First-principles data

| formula | method | remark | enthalpy of reaction at 298 K [kJ mol⁻¹] |
|---|---|---|---|
| gas-phase ligand-exchange reaction SiBr4 + Al(C2H5)3 → SiBr3CH2CH3 + Al(C2H5)2Br | r²SCAN-D4//ωB97X-D3(BJ) | not checked against measurements | -124.8 |
| gas-phase ligand-exchange reaction HfH3Cl + BH3 → HfH4 + BH2Cl | PBE0-D3(BJ)//ωB97X-D3(BJ) | not checked against measurements | 121.8 |